{"formula": "TiZrSb", "sg": "I4/mmm", "xc": "r2SCAN", "energy of formation [eV per atom]": -0.73}
{"formula": "BaCu3Zn2", "sg": "P6/mmm", "xc": "r2SCAN", "energy of formation [eV per atom]": -0.06}
{"formula": "BaAc2Pd3", "sg": "Cmcm", "xc": "r2SCAN+rVV10", "energy of formation [eV per atom]": -0.74}
{"formula": "La4Gd2O9", "sg": "C2/m", "xc": "r2SCAN", "energy of formation [eV per atom]": -3.68}